According to HSE06+D3(BJ), C6H10INO2 (P-1, No. 2) (at 4 GPa) has a computed smallest direct gap of 5.018 eV and a directionally averaged hole effective mass (harmonic mean) of 2.302 m_e.
At the r2SCAN level, Ta5Mn4Ir (P4/mmm) shows a G_Hill of 98.35 GPa, an isotropic Young's modulus in the Voigt–Reuss–Hill (VRH) scheme of 261.9 GPa, a second-order elastic constant C11 of 421.1 GPa, a second-order elastic constant C12 of 128.9 GPa, a second-order elastic constant C13 of 218.4 GPa and a second-order elastic constant C33 of 356.3 GPa.
According to SevenNet-l3i5 (machine-learned potential), ThCu2Sb2 (P-3m1, No. 164) has an atomic volume of 24 Å3/atom.
According to PBEsol+DMFT, YNi3Si2 (P6/mmm, No. 191) has a largest local d moment surviving at long times in the paramagnet of 0.086 Bohr magnetons, a largest instantaneous d-shell magnetic moment of 0.999 Bohr magnetons and a mass enhancement m*/m of 1.211.
According to r2SCAN, GaScO3 (Cmcm, No. 63) has a computed energy band gap of 3.8 eV.
At the HSE06 level, TaAu (P4/mmm, No. 123) shows an atomic volume of 17 Å3/atom.
At the SevenNet-0 (machine-learned potential) level, NbNi2CoAl2 (Pmma) shows a lowest zone-center optical phonon frequency (negative if imaginary) of -55.02 cm^-1.
At the EAM (force field) level, WAu4 (R-3m, No. 166) shows a second-order elastic constant C44 of 23.01 GPa, a νH of 0.413, a polycrystalline P-wave velocity of 3.326 km s⁻¹, a shear sound speed (polycrystalline) of 1.280 km s⁻¹ and a θD from the mean sound velocity of 167.4 K.
At the r2SCAN level, TiTaO4 (C2/m, No. 12) (remark: doubtful: the gap is so narrow that the bands may be crossed or inverted) shows a computed energy band gap of 0.0 eV.
At the HSE06 level, CsBaP (F-43m, No. 216) shows an atomic volume of 42 Å3/atom.
According to r2SCAN+D3(BJ), TiSe3 (Cmcm) has a distance from Se to its farthest first-shell neighbor of 2.991 Å.
According to r2SCAN, Co2Pt2Ni3Al7 (P4/mmm, No. 123) (biaxial ε∥ = -1%, (001) plane) has an electronic density of states near the Fermi level (within about 0.4 eV) of 0.405 states/eV per atom.
According to r2SCAN, Cd6S2SeTe3 (C2/m) has an electronic density of states near the Fermi level (within about 0.4 eV) of 0.225 states/eV per atom.
According to r2SCAN+D3(BJ), BiS2 (C2/m, No. 12) (+0.8% [001] uniaxial strain) has a directionally averaged hole effective mass (harmonic mean) of 0.323 m_e, a ΔE vs. the undeformed cell of 0.159 meV atom⁻¹ and a uniaxial stress (tension positive) of 0.332 GPa.
According to HSE12, Li2MgI4 (Imma, No. 74) (remark: doubtful: it includes the strain energy of another functional's geometry) has a total energy with respect to the Cmmm-ordered phase of 57.59 meV atom⁻¹.
At the PET-OMAD-S (machine-learned potential) level, Ca2CrP3 (P-1, No. 2) (biaxial ε∥ = -2%, (001) plane) shows an atomic volume of 18 Å3/atom.
According to MACE-MPA-0 (machine-learned potential), CoRhPt4 (Cmmm, No. 65) has an atomic volume of 15 Å3/atom.
According to MACE-MPA-0 (machine-learned potential), Sc3Zr2Co2 (C2/m, No. 12) has a ΔHf of -0.2 eV per atom.
According to PBEsol, Ru9Pt (P-6m2, No. 187) has an atomic volume of 13 Å3/atom.
At the PBEsol level, tetragonal KNbO3 ((110) in-plane biaxial strain of +2%, no out-of-plane cell relaxation) shows a computed smallest direct gap of 2.283 eV.
According to HSE06, CoPtFe6 (P-6m2, No. 187) (remark: not the ground state; doubtful: it includes the strain energy of another functional's geometry) has a ΔHf of -0.1 eV per atom.
According to PET-OMat-S (machine-learned potential), MgTiTe2 (P63/mmc, No. 194) has an atomic volume of 24 Å3/atom.
At the PBEsol+D3(BJ) level, Ga2SeS (R3m, No. 160) (R3m-ordered, unlike-pair fraction 33%) (remark: doubtful: it includes the strain energy of another functional's geometry) shows a total energy with respect to the P2/m-ordered phase of 6.239 meV atom⁻¹.
According to GFN1-xTB (tight binding), Cu8Ga (I4/mmm, No. 139) (+2% [001] uniaxial strain) has an atomic volume of 15 Å3/atom.
According to HISS, Ba2PtCu (R3m, No. 160) ((0001) in-plane biaxial strain of -2.25%, no out-of-plane cell relaxation) has a computed energy band gap of 0.0 eV.
According to SevenNet-0 (machine-learned potential), NbMo2CrN4 (P3m1, No. 156) (P3m1-ordered, unlike-pair fraction 14%) has an atomic volume of 10 Å3/atom.
According to OFR2, In2Al2P3Sb (R3m) (remark: doubtful: it includes the strain energy of another functional's geometry) has a ΔHf of -0.3 eV per atom.
At the r2SCAN level, BaRh2Sb2 (I4/mmm, No. 139) shows an electronic density of states near the Fermi level (within about 0.2 eV) of 0.815 states/eV per atom.
At the MACE-MPA-0 (machine-learned potential) level, AcAgSeO6 (P312, No. 149) (remark: without LO-TO splitting) shows a top zone-centre optical mode of 592 cm^-1.
At the r2SCAN+D3(BJ) level, C4N5Se3 (P-1) (+2% biaxial strain in the (001) plane) (remark: doubtful: the average over energy may be far from the value at the Fermi level itself, and can even change the other way) shows an electronic density of states near the Fermi level (within about 0.4 eV) of 0.194 states/eV per atom.
At the PBE0-1/3 level, Mg2Zn5STe6 (Cm, No. 8) shows a computed energy band gap of 3.3 eV.
At the r2SCAN level, Nb3B4 (Immm) (-1% biaxial strain in the (100) plane) shows a distance from B to its farthest first-shell neighbor of 1.847 Å and a (100) out-of-plane strain of 0.519 %.